| crystal | symmetry | case | theory | remark | result |
|---|---|---|---|---|---|
| Al<sub>3</sub>Fe<sub>2</sub>Mn | #123 | - | rev-vdW-DF2 | - | DOS near E<sub>F</sub> (about ±0.2 eV) 0.982 states/eV per atom; electron spin polarization in an energy window around E<sub>F</sub> -65.48 %; largest atomic spin magnetic moment 2.128 μB |
| Cu<sub>2</sub>ZrGe<sub>2</sub> | #139 | - | LDA | - | V/N 14.9 Å^3/atom |
| L12 AgPd<sub>3</sub> | - | -2.25% (001) biaxial strain | optB88-vdW | doubtful | average electron speed at the Fermi level 2.942 10⁵ m/s; strain energy 8.011 meV per atom |
| Ni<sub>3</sub>IrHf<sub>2</sub> | #166 | - | rSCAN | doubtful: it includes the strain energy of another functional's geometry | ΔE<sub>f</sub> -0.60 eV per atom |
| WNbCN | #109 | - | vdW-DF2 | - | DOS near E<sub>F</sub> (about ±0.2 eV) 0.555 states/eV per atom |
| GaBP2 | R3m | +1% biaxial strain in the (0001) plane | PET-OMAD-S+D3(BJ) (machine-learned potential) | - | V/N 15.4 Å^3/atom |
| Ti<sub>2</sub>S<sub>2</sub>SeTe | #156 | - | LDA | - | DOS near E<sub>F</sub> (about ±0.2 eV) 0.374 states/eV per atom |
| AlB3PAs3 | Pm | - | PBEsol | - | polycrystalline shear wave velocity 4.337 km s⁻¹; elastic-constant Debye temperature T<sub>D</sub> 577.1 K |
| TiBe<sub>5</sub> | #191 | keeping the Be<sub>5</sub>Hf lattice | r2SCAN | - | ρλ along the c-axis 20.55 10⁻¹⁶ Ω m² |
| Mo<sub>2</sub>VNb | #123 | - | HSE06 | - | DOS near E<sub>F</sub> (about ±0.2 eV) 0.574 states/eV per atom; average electron speed at the Fermi level 7.212 10⁵ m/s; polycrystalline shear modulus in the Voigt-Reuss-Hill approximation 63.03 GPa; Young's modulus (Voigt–Reuss–Hill average) 173.9 GPa; C<sub>11</sub> 323.4 GPa; C<sub>12</sub> 240.4 GPa |
| In<sub>2</sub>Ti<sub>6</sub>N | #225 | - | r2SCAN | - | V/N 16.1 Å^3/atom |
| HfZrCrMo3 | R3m | - | AM05 | - | V/N 16.8 Å^3/atom |